[BLYP] TiAu2 (I4/mmm), Ta substituting for Ti, 1 in 9 (remark: doubtful: it includes the strain energy of another functional's geometry): substitutional energy = 1.45 eV